First-principles data

| Compound | Case | Functional | Remark | Core-level Hf 4f7/2 binding energy (from the vacuum level of the adsorbate-free surface, calibrated to one measured line) [eV] |
|---|---|---|---|---|
| bare monoclinic HfO2(-111) | surface Hf atom (bonded to 6 O, and to O of the adsorbate; 1.4 Å below the adsorbate-free surface's top heavy atom; one of 2 alike) beside reacted acetic acid (split into C2H3O2 (on Hf) and H (on O)), coverage 0.76 per nm² | PBEsol ΔSCF on r2SCAN+rVV10 geometries | its lab check passed, but had no case like this; its calibration, in a metal, may not carry over; other products may be lower; less sure for a transition metal in a compound | 21.22 |
| hydroxylated MgO(111), with 13.1 bridging OH per nm² | Hf atom (in Cl3Hf; bonded to 3 Cl, and to 3 O of the surface) of the adsorbed product of the step O-H* + HfCl4 → O-HfCl3* + HCl, coverage 1.09 per nm² | HSE06 ΔSCF on r2SCAN+rVV10 geometries | its lab check passed, but had no case like this; its calibration, in a metal, may not carry over; the product may have lower forms; less sure for a transition metal in a compound | 19.38 |
| α-cristobalite SiO2(101) surface with 4.9 single silanol groups per nm² | Hf atom (in Cl3H2HfO3Ti; bonded to 3 O, and to 2 O of the surface) of the adsorbed product of the step Hf-O-H* + TiCl4 → Hf-O-TiCl3* + HCl (earlier: HfCl4 binds at O-H and loses Cl as HCl, then H2O replaces the grafted group's Cl with OH, releasing HCl (three times)), at a coverage of 0.61/nm² | HSE06 ΔSCF on r2SCAN+rVV10 geometries | its lab check passed, but had no case like this; its calibration, in a metal, may not carry over; the product may have lower forms; less sure for a transition metal in a compound | 23.20 |
| β-Si3N4(0001) (6.0 NH2/nm², 6.0 NH/nm²) | Hf atom (bonded to 4 F, and to N of the surface) of intact adsorbed HfF4, at a coverage of 0.67/nm² | HSE06 ΔSCF on r2SCAN+rVV10 geometries | its lab check passed, but had no case like this; its calibration, in a metal, may not carry over; less sure, as electrons probably drifted into a level that the hole pulls down; less sure for a transition metal in a compound | 21.66 |